Computed values

La2Pt8As (Amm2) by r2SCAN → average Bader volume of La 20.1 Å3, average Bader volume of Pt 19.2 Å3, average Bader volume of As 15.3 Å3
Pd6AuZn (C2/m, #12) by r2SCAN → unscreened Drude plasma frequency ħω_p 4.51 eV, smallest principal value of unscreened ħω_p 3.86 eV, −Re(ε)/Im(ε) at a wavelength of 633 nm 0.55, αs (opaque sample) 32 %, VLT (10 nm film) 24 %, width of the hyperbolic frequency range 0.00 eV
KSrNb2O6F (Immm) by r2SCAN → hole mass along the a-axis 0.98 m0, hole mass along the b-axis 1.0 m0
PbCd2Ni6Te3O18 (P63/m, #176) by r²SCAN+U → hull distance 0.0 meV/atom, density 7.09 g cm⁻³, DFT+SOC formation energy -1.303 eV atom⁻¹
Li2TlYBr6 (R3) by r²SCAN+rVV10 → n-type DOS effective mass 15 m0, CB effective density of states at room temperature 1.5e+21 per cm³, energy separation to the next conduction band 0.00 eV, hole effective mass 3.3 m0, DOS effective mass m*_DOS (holes) 7.1 m0, effective density of states in the valence band at room temperature 4.8e+20 per cm³
SrGeTeO6 (P-31c) by r2SCAN → G 56.2 GPa, E 144 GPa, Poisson ratio 0.28, density 5.24 g cm⁻³, B 102 GPa, A^U 1.2
Tb3Ni13B2 (P6/mmm) by r2SCAN → bulk modulus 171 GPa
Ag7S5 (C2/m, #12) by r2SCAN → colour parameter L* 59, a* coordinate in CIELAB color space 15, yellowness (b*) 20, CIE 1976 a,b chroma 25
FrMnHP3O10 (C2, #5) by HSE06 → theoretical electronic band gap 2.86 eV
LiTeI4 (Cccm, #66) by r²SCAN+rVV10 → intraband plasma frequency 4.13 eV, root-mean-square Fermi velocity 12.5 ×10⁵ m/s, ρλ 36.2 ×10⁻¹⁶ Ω m², minimum plasma frequency 0.29 eV, maximum plasma frequency 5.08 eV, resistivity scaling figure of merit ρλ for the best axis 24.0 ×10⁻¹⁶ Ω m²
C12H6O3 (C2/c, #15) by r²SCAN+rVV10 → average Bader volume of C 9.9 Å3, average Bader volume of H 6.2 Å3, average Bader volume of O 14.5 Å3
Hf4GaAsN2 (P-6m2, #187) by r2SCAN → G 109 GPa, E 270 GPa, Poisson ratio 0.24, density 12 g cm⁻³, B 175 GPa, A^U 0.21